First-principles data

A neutral vacancy on the Al sublattice (V_{Al}) (9-fold site) in Al3FeSi2 (I4cm, tetragonal) (24-atom cell) was studied in AM05, where its density of states within about 0.4 eV of the Fermi energy equals 0.358 states/eV per atom.

Within DFT (r2SCAN), a neutral vacancy on the Ni sublattice (V_{Ni}) (13-fold site) in Ni6BSi2 (P31m, trigonal) (27-atom cell) is found to have an average nearest-neighbor outward relaxation at the defect site of -0.021 angstrom and a maximum change in position of a host atom of 0.156 angstrom.

americium oxychloride (P4/nmm, tetragonal) was studied in DFT (r2SCAN), where its total magnetic moment per atom equals 2.00 Bohr magnetons per atom.

Within hybrid DFT (HSE06), I replacing Se (I_{Se}) (next to 4 Zn) in Zn2HgSeTe2 (P3m1, trigonal) (1 in 6) is found to have a ΔE_sub of 1.18 eV.

Ta substituting for Hf (next to 6 Fe, 6 Hf and 2 Rh) in Hf6Fe5Rh (C2/m) (1 in 12) was studied in DFT (PBEsol), where its ΔE_sub equals 0.56 eV.

A (110)-oriented surface of ZnRu5Ta4 (P4/mmm, tetragonal) (6.7 Å film) was studied in DFT (PBEsol), where its work function equals 4.77 eV.

Zn replacing In (Zn_{In}) (6-fold site) in In3S4 (I41/amd, tetragonal) (1 in 12) was studied in hybrid DFT (HSE06) (remark: doubtful: it includes the strain energy of another functional's geometry), where its ΔE_sub equals -0.92 eV.

Rb2TeCl4Br2 (I4/mmm, tetragonal) was studied in hybrid DFT (HSE06), where its calculated electronic band gap equals 2.97 eV.

A (100)-oriented surface of Pt2TiMgSr (I-4m2, tetragonal) (4.3 Å film) was studied in DFT (PBEsol), where its work function equals 3.10 eV.

Within PBEsol+D3(BJ), CaC6 (R-3m) is found to have a density of states within about 0.2 eV of the Fermi energy of 0.207 states/eV per atom.

Within DFT (LDA), a (001)-oriented surface of AlCoTi (Cmcm, orthorhombic) (10.0 Å film) (remark: doubtful: it includes the strain energy of another functional's geometry) is found to have an E_surf of 2.25 J/m².

Within HSE06+D3(BJ), a neutral Se-on-Te antisite (Se_{Te}) in Ga2In2Se3Te (Cm, monoclinic) (48-atom cell, from the pure elements) (remark: doubtful: it includes the strain energy of another functional's geometry) is found to have an E_form of -0.46 eV.

Within hybrid DFT (HSE06), a (100)-oriented surface of ZnPd7Sb2As2 (I4/mmm, tetragonal) (8.0 Å film) is found to have a density of states within about 0.2 eV of the Fermi energy of 0.300 states/eV per atom.

Within DFT (PBEsol), a (10-10)-oriented surface of NaClF2 (R-3m, rhombohedral) (7.5 Å film) is found to have an E_surf of 0.30 J/m².

A (100)-oriented film of cobalt distannide (about 13 Å thick, with Zr for the outermost Sn) was studied in HSE12s, where its calculated electronic band gap equals 0.00 eV.

Within r²SCAN+rVV10, NbMo2VSe8 (P-6m2, hexagonal) is found to have a density of states within about 0.4 eV of the Fermi energy of 0.287 states/eV per atom, a degree of spin polarisation around E_F of 0.50 % and a largest local spin magnetic moment μ_spin of 1.133 μ_B.

Within HSE03, a neutral Mg-on-Sn antisite (Mg_{Sn}) (site 3 of 4) in a sheet of ZnSn4MgO6 (36-atom cell) is found to have a calculated width of the largest electronic gap close to E_F of 3.038 eV and a calculated occupied-unoccupied gap of 3.038 eV.

Within hybrid DFT (HSE06), HgCd4S4Te (Imm2, orthorhombic) is found to have a calculated electronic band gap of 1.08 eV.

Mn replacing Ge (Mn_{Ge}) in beta-germanium(IV) nitride (P63/m, hexagonal) (1 in 18) was studied in r²SCAN+rVV10, where its total spin magnetic moment of the cell equals 3 μ_B and its largest local spin magnetic moment μ_spin equals 2.493 μ_B.

Within DFT (PBEsol), Sc replacing Ta (Sc_{Ta}) in tantalum disilicide (P3212, trigonal) (1 in 9) is found to have a ΔE_sub of 0.06 eV.

Within rVV10+SOC, La2Ru2Ir2As3P (C2) is found to have a formation energy per atom of -0.71 eV atom⁻¹.

Nb2TiSi5Ge (C2, monoclinic) was studied in DFT (r2SCAN), where its K_0 equals 168 GPa.

Within HISS, V3Mg2O8 (C2/m, monoclinic) is found to have a total magnetic moment per atom of 0.08 Bohr magnetons per atom.

Within SevenNet-0 (machine-learned potential), Eu replacing Ba (Eu_{Ba}) in In4ZnBa (P21/m, monoclinic) (1 in 4) is found to have a ΔE_sub of 0.14 eV.